Task: estimate the DFT-PBE result for Cs3TlPb4Br12 (Pm) (remark: doubtful: the cell and its end members may not have kept one structure).
Answer: energy of mixing from CsPbBr3 and TlPbBr3 in the Pnma structure 1.728 meV/atom